Relaxed structures from a DFT study of these cases:
- Hf in place of one Si atom in the top plane of the Mo/Si-terminated tetragonal MoSi2(110) surface
- Hf in place of one Si atom 2.3 Å below the Mo/Si-terminated tetragonal MoSi2(110) surface
- Hf in place of one Si atom 4.5 Å below the Mo/Si-terminated tetragonal MoSi2(110) surface

They can include metastable forms, forms that only their symmetry keeps from distorting, and reference structures, such as a clean host or a free molecule. Many lattices were held, and may come from another functional. Learned potentials proposed many of the starting structures, and made any amorphous part.

A slab (1 Hf, 18 Mo and 35 Si atoms), relaxed in rev-vdW-DF2 with the first 18 atoms held:
54
Lattice="7.8727 0 0 -3.9298 6.8142 0 0 0 24.9" pbc="T T F"
Si -0.647 1.121 5.5
Mo 1.969 1.136 5.5
Si 4.585 1.15 5.5
Mo -1.965 3.407 5.5
Si 0.651 3.421 5.5
Si 3.292 3.393 5.5
Si -3.283 5.693 5.5
Si -0.642 5.664 5.5
Mo 1.974 5.678 5.5
Mo 0 0 7.773
Si 2.616 0.014 7.773
Si -1.318 2.286 7.773
Si 1.322 2.257 7.773
Mo 3.938 2.271 7.773
Si -2.612 4.529 7.773
Mo 0.004 4.543 7.773
Si 2.62 4.557 7.773
Si 1.327 6.8 7.773
Si -0.649 1.125 10.048
Mo 1.97 1.135 10.035
Mo -1.965 3.407 10.033
Si 3.29 3.396 10.05
Si -3.279 5.686 10.049
Si -0.644 5.668 10.05
Mo 1.974 5.678 10.035
Si 4.587 1.145 10.055
Si 0.654 3.418 10.055
Si 2.623 0.003 12.323
Si -1.319 2.287 12.323
Si 1.318 2.262 12.326
Mo 3.94 2.273 12.303
Si -2.614 4.533 12.33
Mo 0.002 4.542 12.303
Si 2.626 4.545 12.324
Mo -3.926 6.808 12.299
Si 1.325 6.806 12.326
Mo 1.964 1.138 14.541
Mo 1.974 5.684 14.541
Si -0.659 1.143 14.578
Si 4.578 1.138 14.6
Mo -1.959 3.396 14.577
Si 0.665 3.421 14.6
Si -3.291 5.706 14.61
Si 3.298 3.409 14.652
Si -0.659 5.667 14.652
Mo -0.051 0.089 16.739
Mo 3.885 2.204 16.776
Si 1.322 2.27 16.832
Mo 0.089 4.555 16.776
Si 1.315 6.807 16.832
Si 2.604 0.069 16.973
Si -1.329 2.304 16.975
Si 2.578 4.594 16.973
Hf -2.643 4.583 17.115

A slab (1 Hf, 18 Mo and 35 Si atoms), relaxed in rev-vdW-DF2 with the first 18 atoms held:
54
Lattice="7.8727 0 0 -3.9298 6.8142 0 0 0 24.9" pbc="T T F"
Si -0.647 1.121 5.5
Mo 1.969 1.136 5.5
Si 4.585 1.15 5.5
Mo -1.965 3.407 5.5
Si 0.651 3.421 5.5
Si 3.292 3.393 5.5
Si -3.283 5.693 5.5
Si -0.642 5.664 5.5
Mo 1.974 5.678 5.5
Mo 0 0 7.773
Si 2.616 0.014 7.773
Si -1.318 2.286 7.773
Si 1.322 2.257 7.773
Mo 3.938 2.271 7.773
Si -2.612 4.529 7.773
Mo 0.004 4.543 7.773
Si 2.62 4.557 7.773
Si 1.327 6.8 7.773
Mo 1.97 1.134 10.036
Si 7.22 1.121 10.049
Mo -1.964 3.405 10.034
Si 0.653 3.417 10.05
Si 3.295 3.398 10.049
Si -0.644 5.667 10.047
Mo 1.974 5.677 10.034
Si 4.592 1.145 10.053
Si 4.59 5.684 10.053
Si 2.6 0.041 12.291
Si 1.315 2.269 12.331
Mo 3.944 2.279 12.297
Si 6.562 2.263 12.311
Si -2.591 4.544 12.347
Mo 0.018 4.519 12.283
Si 2.636 4.539 12.311
Si 1.303 6.789 12.347
Mo 3.933 6.813 12.297
Si -0.646 1.122 14.635
Mo 1.915 1.228 14.614
Si 4.636 1.216 14.622
Mo 5.897 3.342 14.571
Si 3.29 3.392 14.634
Mo 2.035 5.655 14.571
Si 4.507 5.682 14.622
Si 0.655 3.414 14.652
Hf -0.683 5.735 14.741
Mo 3.978 2.273 16.801
Mo 3.921 6.78 16.801
Si 1.33 2.242 16.946
Si 6.535 2.227 16.906
Si -2.542 4.512 16.894
Mo 0.055 4.453 16.942
Si 2.68 4.544 16.905
Si 1.305 6.731 16.894
Si 2.566 0.101 17.174

A slab (1 Hf, 18 Mo and 35 Si atoms), relaxed in rev-vdW-DF2 with the first 18 atoms held:
54
Lattice="7.8727 0 0 -3.9298 6.8142 0 0 0 24.9" pbc="T T F"
Si -0.647 1.121 5.5
Mo 1.969 1.136 5.5
Si 4.585 1.15 5.5
Mo -1.965 3.407 5.5
Si 0.651 3.421 5.5
Si 3.292 3.393 5.5
Si -3.283 5.693 5.5
Si -0.642 5.664 5.5
Mo 1.974 5.678 5.5
Mo 0 0 7.773
Si 2.616 0.014 7.773
Si -1.318 2.286 7.773
Si 1.322 2.257 7.773
Mo 3.938 2.271 7.773
Si -2.612 4.529 7.773
Mo 0.004 4.543 7.773
Si 2.62 4.557 7.773
Si 1.327 6.8 7.773
Mo 1.955 1.135 10.032
Si 4.565 1.185 10.006
Mo -1.957 3.419 10.032
Si 0.651 3.399 10.044
Mo 1.992 5.647 10
Si -3.263 5.682 10.044
Si 7.206 1.11 10.076
Si 3.283 3.408 10.053
Si -0.622 5.676 10.076
Si 2.542 0.015 12.343
Si -1.281 2.351 12.343
Mo 3.885 2.364 12.329
Mo -0.018 4.479 12.336
Mo -3.863 6.801 12.336
Hf 5.222 0.047 12.4
Si 1.324 2.275 12.356
Si 2.631 4.539 12.354
Si 5.245 4.537 12.356
Mo 1.962 1.122 14.62
Si 7.223 1.095 14.647
Mo -1.949 3.407 14.62
Si -0.618 5.654 14.647
Si 0.655 3.39 14.677
Si 3.295 3.387 14.675
Mo 2.008 5.62 14.697
Si -3.257 5.674 14.677
Si 4.568 1.18 14.765
Mo 3.941 2.268 16.846
Mo 0.006 4.53 16.822
Mo -3.919 6.807 16.822
Si 2.61 0.015 16.918
Si 1.334 2.229 16.936
Si -1.315 2.292 16.918
Si -2.593 4.505 16.936
Si 2.617 4.564 16.961
Si 1.345 6.77 16.981
